Crystal, Symmetry, System, Theory, Remark, Result
SiSbTe₂S, "P1, no. 1", -, rev-vdW-DF2, -, CBM effective mass 0.16 m0
CuBC4N4, P-43m, -, M05-2X, -, calculated maximum gap around the Fermi energy 8.318 eV; calculated electronic gap between occupied and empty levels 8.318 eV
Zr3PdNiCuAl3, P-6, -, HISS+SOC, -, DOS near EF (about ±0.4 eV) 0.430 states/eV per atom
Sn₄Ti₆Hf, "R-3m, no. 166", "(10-11) slab, film 9.5 angstroms in thickness", HISS, -, DOS near EF (about ±0.2 eV) 0.532 states/eV per atom
NiHfAs2, -, "(001) film, about 13 Å thick (on the ordered crystal's own axes), with P for the outermost As", SCAN+rVV10, -, DOS near EF (about ±0.2 eV) 0.437 states/eV per atom
Hg₃ZnBa₈As₂P₆, "P1, no. 1", -, SevenNet-0 (machine-learned potential), doubtful: it relaxed to a cell whose proportions differ from the given one's by over 8%, bulk modulus B 33 GPa
K2HfNbO6, Fm-3m, "Cs substituting for K, 1 in 8", BEEF-vdW, -, DOS near EF (about ±0.4 eV) 0.533 states/eV per atom
Ta2CoAl3, R-3m, "neutral Al-on-Ta antisite, 24-atom cell, from the pure elements", PBEsol, -, formation energy E_f 0.95 eV